| compound | case | theory | remark | BE(O 1s) relative to E$_{vac}$ of the surface prior to adsorption (single-line experimental calibration) [eV] | binding energy offset of the oxygen 1s photoemission peak from the substrate's own peak [eV] |
|---|---|---|---|---|---|
| a-SiO$_2$ (4.1 OH/nm²) | surface O atom (bonded to Si, and to Al of the adsorbate; 2.2 Å below the adsorbate-free surface's top heavy atom) beside reacted AlHMe2 (split into C2H6Al (on O) and H (on Si)), coverage 0.69 per nm² | PBEsol ΔSCF on r2SCAN+rVV10 geometries | its lab check passed, but had no case like this; one small patch, and a learned potential made the glass; the surface is metastable, as it has a lower form; other products may be lower | 536.81 | -1.35 |